First-principles data

- AuGeTe4 (C2/m): MACE-MPA-0 (machine-learned potential) formation energy -0.05 eV/atom
- CuIn4AlSe8 (P-42m): DFT (PBEsol) (remark: without LO-TO splitting) highest zone-center phonon frequency 358 cm-1
- YMnCoGe2 (F222): DFT-LDA (remark: doubtful: the result may owe much to the strain of another method's geometry) net magnetic moment 0.60 μB/atom
- MgSnSe3 (R-3): DFT (r2SCAN) density 5.120 g/cm³, mean distance to the nearest neighbour 2.669 Å, lattice constant a 6.813 Å, lattice constant c 18.39 Å, mean distance from the Sn site to its 6 nearest neighbours 2.714 Å